First-principles data

r²SCAN run on wurtzite AlN [P6₃mc], Os at the Al position, net spin 1 μB at charge +2 and 0 μB at charge +1 (remark: such values missed their lab check) finished: free-to-bound emission linewidth at 0 K (electron capture in charge state +2) = 0.47 eV
HISS run on ordered Hf₀.₅Zr₀.₅O₂ [Pc], C at the O position, on the O site with 2 Hf + 2 Zr neighbours at a mean 2.19 Å, and after taking an electron on the O site with 2 Hf + 2 Zr neighbours at a mean 2.19 Å, net spin 0 μB at charge +4 and 1 μB at charge +3, in a metastable form at charge +3 (remark: it has rearranged away from the named sites; the host also self-traps holes; such values missed their lab check) finished: PL FWHM (0 K, hole capture, initial charge +3) = 0.50 eV
HISS run on cubic Y2O3 [Ia-3], Ni on Y's site, on the Y site with 6 O neighbours at a mean 2.28 Å, net spin 2 μB at charge -1 and 1 μB at charge -2, in a metastable form at charge -2 (remark: a lower electronic state was found; one vibration describes it poorly; the host also self-traps holes; such values missed their lab check) finished: PL FWHM (0 K, hole capture, initial charge -2) = 0.46 eV
DD-r²SCAN run on monoclinic Ga₂O₃, complex formed by S at the O position and a H interstitial, on the O site with 3 Ga neighbours at a mean 1.91 Å, net spin 1 μB at charge +2 and 0 μB at charge +1 (remark: one charge is never the lowest (negative U); the pair isn't bound at some charges; such values missed their lab check) finished: free-to-bound emission linewidth at 0 K (electron capture in charge state +2) = 0.51 eV
r²SCAN run on antiferrodistortive SrTiO₃, Co at the Ti position, net spin 4 μB at charge -1 and 3 μB at charge -2 (remark: the spin is unsure; a lower electronic state was found; depends on the cell's size; may include a distortion of the host itself; such values missed their lab check) finished: PL FWHM (0 K, hole capture, initial charge -2) = 0.45 eV
r²SCAN run on diamond cubic Si [Fd-3m], In on Si's site next to In on Si's site, net spin 0 μB at charge 0 and 1 μB at charge -1 (remark: such values missed their lab check) finished: PL FWHM (0 K, hole capture, initial charge -1) = 0.11 eV
HISS run on 4H-SiC, complex formed by Cl at the C position and a Si-site vacancy, on the hexagonal site of C and the quasi-cubic site of Si, net spin 1 μB at charge 0 and 0 μB at charge -1 (remark: such values missed their lab check) finished: free-to-bound emission linewidth at 0 K (electron capture in charge state 0) = 0.45 eV, PL FWHM (0 K, hole capture, initial charge -1) = 0.43 eV
HSE run on rutile (TiO₂), Hg at the Ti position, net spin 0 μB at charge +2 and 1 μB at charge +1 (remark: one charge is never the lowest (negative U); depends on the cell's size; such values missed their lab check) finished: free-to-bound emission linewidth at 0 K (electron capture in charge state +2) = 0.58 eV
DD-r²SCAN run on rutile SnO2 [P42/mnm], Mg on Sn's site, net spin 1 μB at charge -1 and 0 μB at charge -2 (remark: such values missed their lab check) finished: free-to-bound emission linewidth at 0 K (electron capture in charge state -1) = 0.55 eV
HISS run on corundum (Al₂O₃), W interstitial, net spin 0 μB at charge +4 and 1 μB at charge +3 (remark: the same atoms are lower as another defect; a lower electronic state was found; one charge is never the lowest (negative U); the spin is unsure; it has rearranged away from the named sites; such values missed their lab check) finished: free-to-bound emission linewidth at 0 K (electron capture in charge state +4) = 0.63 eV, PL FWHM (0 K, hole capture, initial charge +3) = 0.64 eV
HSE run on m-HfO₂, complex formed by Ti at the Hf position and a Li interstitial, net spin 0 μB at charge +1 and 1 μB at charge 0 (remark: the host also self-traps holes; such values missed their lab check) finished: PL FWHM (0 K, hole capture, initial charge 0) = 0.50 eV
DD-r²SCAN run on monoclinic ZrO2 [P21/c], Pt on Zr's site, net spin 2 μB at charge +2 and 1 μB at charge +1 (remark: the same atoms are lower as another defect; such values missed their lab check) finished: free-to-bound emission linewidth at 0 K (electron capture in charge state +2) = 0.52 eV